Calculated properties

compound, space group, functional, formation energy [eV/atom]
Cu₃RhSm₄, Pmm2, r2SCAN meta-GGA, -0.4